α-AlF3(01-12) at its fivefold site, ligand transfer F* + SiBr4 → Br* + SiFBr3, which hands Br to a top Al atom (originally bonded to 5 F), 1.92 nm² cell | HSE06-D3(BJ)//r2SCAN+rVV10 (remark: not checked against measurements) | energy of the deepest minimum found relative to the separated reactants -1.21 eV